Computed values

Compound; Space group; Method; Result
tetragonal LiAgAl2Se4; I-4; DFT-r2SCAN; elastic stiffness constant C16 -0.7 GPa
monoclinic HgSn2Bi2; C2/m; r²SCAN+rVV10; "elastic stiffness constant C44 19.0 GPa; elastic stiffness constant C55 31.5 GPa; elastic stiffness constant C66 21.3 GPa; elastic stiffness constant C15 1.7 GPa; elastic stiffness constant C25 -19.5 GPa; elastic stiffness constant C35 13.5 GPa"
LiNbO3-type LiOsO3; R3c; DFT-r2SCAN; "elastic stiffness constant C11 295 GPa; elastic stiffness constant C12 68.3 GPa; elastic stiffness constant C13 138 GPa; elastic stiffness constant C33 276 GPa; elastic stiffness constant C44 133 GPa; elastic stiffness constant C14 -48.1 GPa"
orthorhombic Ta14NbRu; Cmmm; DFT-r2SCAN; "elastic stiffness constant C11 297 GPa; elastic stiffness constant C12 161 GPa; elastic stiffness constant C13 162 GPa; elastic stiffness constant C22 297 GPa; elastic stiffness constant C23 168 GPa; elastic stiffness constant C33 299 GPa"